Formula, Case, Method, Remark, "Energy cost of removal at the easiest site found, with any ligands abstracted from the surface [eV]"
"N-covered Mo(211) at a coverage of 6.2 N atoms/nm², starting from the clean surface", "removal of one surface atom as Mo(g), 0.97 nm² surface cell", r²SCAN+rVV10, not checked against measurements; an upper bound; its electronic state is in doubt; r2SCAN+rVV10's magnetism here may be an artefact, 6.50
"diamond(111), with one H on each top C atom, after adsorbing 2.3 HF per nm²", "removal of one surface atom as CF2(g), 0.88 nm² cell", rev-vdW-DF2//r²SCAN+rVV10, "not checked against measurements; a rebuilt layer, which a real surface needn't reach; an upper bound", 6.13
"fluorinated MgO(111), with 13.1 bridging F per nm², after adsorbing 2.2 HF per nm²", "removal of one surface atom as H2O(g), 0.92 nm² cell", HSE06//r²SCAN+rVV10, not checked against measurements; an upper bound, 3.19
"initially bare 4H-SiC(11-20), after adsorbing 14.9 F per nm²", "removal of one surface atom as SiF4(g), 1.07 nm² cell", r²SCAN+rVV10, "not checked against measurements; a rebuilt layer, which a real surface needn't reach; an upper bound", 2.00
"initially bare NbN(100), after replacing 10.3 N per nm² by 3 F each", "removal of one surface atom as NbF5(g), 0.78 nm² cell", r²SCAN+rVV10, "not checked against measurements; a rebuilt layer, which a real surface needn't reach; an upper bound; the slab may be too thin", 5.38
initially bare hexagonal La2O3(0001) after adsorption of 3.3 HF per nm², "removal of one surface atom as H2O(g), 1.20 nm² surface cell", rev-vdW-DF2//r²SCAN+rVV10, "not checked against measurements; a rebuilt layer, which a real surface needn't reach; an upper bound", 2.32
"initially bare Ru(10-10), after adsorbing 8.7 Br per nm²", "removal of one surface atom as Ru(g), 0.92 nm² cell", rev-vdW-DF2//r²SCAN+rVV10, not checked against measurements; an upper bound; its electronic state is in doubt; r2SCAN+rVV10's magnetism here may be an artefact, 7.82
"slab of AlN(0001) passivated with OH on ¾ of its uppermost Al atoms and H2O on the remaining ¼, at an added HF coverage of 8.0 per nm²", "removal of one surface atom as AlF3(g), 1.00 nm² surface cell", RPBE//r²SCAN+rVV10, "not checked against measurements; a rebuilt layer, which a real surface needn't reach; an upper bound; the polar slab has an unscreened field; the starting surface has a lower form", 2.95
"W(110)-(2×1)-O (0.5 ML, threefold hollow sites) after adsorption of 14.2 Cl atoms/nm²", "removal of one surface atom as WCl3(g), 1.13 nm² surface cell", rev-vdW-DF2//r²SCAN+rVV10, "not checked against measurements; a rebuilt layer, which a real surface needn't reach; an upper bound", 2.80
"GaN(10-10), with one NH2 on each top Ga and one H on each top N, after adsorbing 8.1 HCl per nm²", "removal of one surface atom as NH3(g), 0.99 nm² cell", RPBE//r²SCAN+rVV10, not checked against measurements; an upper bound, 0.09
"initially bare α-Al2O3(1-102), after replacing 6.6 O per nm² by 2 Cl each", "removal of one surface atom as AlCl3(g), 1.22 nm² cell", HSE06//r²SCAN+rVV10, "not checked against measurements; a rebuilt layer, which a real surface needn't reach; an upper bound", 0.81
"Ge(100)-(2×1), with one H on each dimer atom, after replacing 4.7 H per nm² by F", "removal of one surface atom as GeF2(g), 1.28 nm² cell", HSE06//r²SCAN+rVV10, not checked against measurements; an upper bound, 2.82
"α-quartz SiO2(0001), first with 9.7 F per nm², then with 2.8 HF per nm² adsorbed on top", "removal of one surface atom as SiF4(g), 1.44 nm² surface cell", RPBE//r²SCAN+rVV10, "not checked against measurements; a rebuilt layer, which a real surface needn't reach; an upper bound", 1.70
"Cl-covered Rh(100) at a coverage of 0.9 Cl atoms/nm², starting from the clean surface", "removal of one surface atom as Rh(g), 1.15 nm² surface cell", RPBE//r²SCAN+rVV10, not checked against measurements; an upper bound, 5.27
rearranged bare-surface C54-TiSi2(001) with 0.6 S atoms per nm² adsorbed, "removal of one surface atom as Ti(g), 1.57 nm² surface cell", rev-vdW-DF2//r²SCAN+rVV10, "not checked against measurements; a rebuilt layer, which a real surface needn't reach; an upper bound", 7.88
"initially bare ZrN(100), after replacing 9.5 N per nm² by 2 O each", "removal of one surface atom as NO(g), 0.84 nm² cell", r²SCAN+rVV10, "not checked against measurements; a rebuilt layer, which a real surface needn't reach; an upper bound; the slab may be too thin", 11.72
"initially bare GaAs(110), after adsorbing 17.7 O per nm²", "removal of one surface atom as GaO(g), 1.35 nm² cell", RPBE//r²SCAN+rVV10, "not checked against measurements; a rebuilt layer, which a real surface needn't reach; an upper bound", 5.04
"HCl/hydroxylated Y2O3(111) (bixbyite, 2.1 HCl per nm² adsorbed on a surface with 3.1 bridging OH per nm²)", "removal of one surface atom as YCl3(g), 1.94 nm² surface cell", rev-vdW-DF2//r²SCAN+rVV10, "not checked against measurements; a rebuilt layer, which a real surface needn't reach; an upper bound", 8.05
"O-adsorbed InP(110) (θ = 4.1 O/nm², initially adsorbate-free surface)", "removal of one surface atom as In(g), 1.47 nm² surface cell", HSE06//r²SCAN+rVV10, "not checked against measurements; a rebuilt layer, which a real surface needn't reach; an upper bound", 3.02
"Br-covered Pd(111) at a coverage of 3.8 Br atoms/nm², starting from the clean surface", "removal of one surface atom as Pd(g), 0.79 nm² surface cell", RPBE//r²SCAN+rVV10, not checked against measurements; an upper bound; its electronic state is in doubt; r2SCAN+rVV10's magnetism here may be an artefact, 3.63
3.6 Br atoms nm⁻² on initially bare CoSi2(111) ending in a Si-Co-Si trilayer, "removal of one surface atom as Co(g), 1.10 nm² surface cell", rev-vdW-DF2//r²SCAN+rVV10, not checked against measurements; an upper bound, 6.40
1L-MoS2 after adsorption of 8.6 H/nm², "removal of one surface atom as H2S(g), 1.40 nm² surface cell", rev-vdW-DF2//r²SCAN+rVV10, "not checked against measurements; a rebuilt layer, which a real surface needn't reach; an upper bound; its electronic state is in doubt", -0.56
"Cl adsorbed on clean Si(111)-2×2 (adatom and rest-atom structure), 3.9 atoms/nm²", "removal of one surface atom as SiCl4(g), 1.53 nm² surface cell", HSE06//r²SCAN+rVV10, not checked against measurements; an upper bound, 4.54
slab of Si0.5Ge0.5(100)-(2×1) with each dimer atom's dangling bond saturated by one Cl and a further 13.1 O atoms adsorbed per nm², "removal of one surface atom as GeCl2(g), 1.23 nm² surface cell", rev-vdW-DF2//r²SCAN+rVV10, "not checked against measurements; a rebuilt layer, which a real surface needn't reach; an upper bound; one random arrangement of the alloy", 1.45